First-principles data

compound; symmetry; method; result
Nb1 Pd1 Si1; Pnma; r²SCAN; mean ε2 over 800–2500 nm (interband only, no Drude term) 29
Ba3 N3 W1; P63/m; r2SCAN+rVV10; "L* value 54; a* -2; b* (CIELAB color) -9; CIELAB chroma 9"
Ce2P3N7; C2/c; HSE06; calculated direct band gap 3.20 eV
Hf1 N4 Zr2; Cmcm; r²SCAN; "average QTAIM charge of Hf 2.41 e; average QTAIM charge of Zr 2.35 e; average QTAIM charge of N -1.78 e"
La2 Ru1 Sn2; C2/m; r²SCAN; net magnetization 0.00 μB/atom
F7 Ir1 Li3; Cm; r²SCAN; "mean Bader basin volume V_Bader of Li 3.2 Å^3; mean Bader basin volume V_Bader of Ir 12.2 Å^3; mean Bader basin volume V_Bader of F 16.0 Å^3"
Ga3 O2 Sc9; P-3m1; r²SCAN; "average QTAIM charge of Sc 1.22 e; average QTAIM charge of Ga -2.38 e; average QTAIM charge of O -1.61 e"
La1 Ni4 Pt1; Cmmm; r²SCAN; "DOS(EF) (with SOC) 0.68 per eV per atom; E_coh with spin-orbit coupling 4.99 eV atom⁻¹"
Cu1 O9 S3; Cc; r²SCAN; net magnetization 0.00 μB/atom
Bi25 Fe1 O40; P23; r2SCAN+U; "average QTAIM charge of Bi 1.90 e; average QTAIM charge of Fe 1.76 e; average QTAIM charge of O -1.23 e"
Au2 Cs1 Rb1 Te4 Zr1; P2; r2SCAN+rVV10; "average QTAIM charge of Cs 0.76 e; average QTAIM charge of Rb 0.81 e; average QTAIM charge of Au -0.40 e; average QTAIM charge of Zr 1.69 e; average QTAIM charge of Te -0.61 e"
Pt5Au3; Cmmm; r²SCAN; "L* value 87; a* -1; b* (CIELAB color) 7; CIELAB chroma 7"
Au3 In1 Mg2; P4/mmm; r²SCAN; "small-sphere absorption in water over the 400–700 nm range 8.3 μm²/μm³; small-sphere absorption in water over the 700–1350 nm range 1.8 μm²/μm³"
SmMn2Ge2; I4/mmm; r²SCAN; "N_5d(EF) of Sm in states/(eV·Sm atom) 0.67; N_3d(EF) of Mn in states/(eV·Mn atom) 0.53; N_4s(EF) of Ge in states/(eV·Ge atom) 0.029; N_4p(EF) of Ge in states/(eV·Ge atom) 0.18"
Ba3 O9 Te2 Zn1; P-3m1; r²SCAN; "real part of the dielectric constant at a wavelength of 633 nm 2.5; imaginary part of the dielectric constant at a wavelength of 633 nm 1.8"
Cl6 Tl4 V1; P4/mnc; r2SCAN+U+rVV10; magnitude of the V spin magnetic moment with spin-orbit coupling 2.48 μB